First-principles data

| Formula | Symmetry | System | Theory | Remark | Pair association energy (negative favors association) [eV] |
|---|---|---|---|---|---|
| Ni<sub>2</sub>Zn<sub>10</sub>Ag<sub>15</sub>Au<sub>6</sub> | Cm, monoclinic | near configuration | DFT-r2SCAN | doubtful | 0.242 |
| BeSe<sub>8</sub> | P1, triclinic | large pair separation | DFT (LDA) | doubtful: it includes the strain energy of another functional's geometry | -0.691 |
| Al<sub>8</sub>Co<sub>7</sub>Ti | Fd-3m, cubic | large pair separation | r2SCAN+rVV10 | doubtful: the reference from which the result counts may be unsound | 0.826 |
| Al<sub>6</sub>Zr<sub>5</sub>Hf | C2/m, monoclinic | mid pair | r2SCAN+SOC | doubtful: it includes the strain energy of another functional's geometry | -0.007 |
| TaZr<sub>5</sub>AsN<sub>5</sub> | P1, triclinic | large pair separation | DFT (LDA) | doubtful: it includes the strain energy of another functional's geometry | -1.162 |
| Rh<sub>25</sub>Zr<sub>2</sub> | R-3m, rhombohedral | large pair separation | HISS | doubtful: it includes the strain energy of another functional's geometry | 0.357 |
| Nb<sub>2</sub>Zr<sub>4</sub>Hf<sub>2</sub>CN<sub>7</sub> | C2/m, monoclinic | mid pair | DFT-HSE06 | doubtful: it includes the strain energy of another functional's geometry | 0.097 |
| Bi<sub>6</sub>O<sub>3</sub>GeS<sub>5</sub> | Cm, monoclinic | near configuration | rVV10 | doubtful: a label or description may not fit the structure that was computed | -1.393 |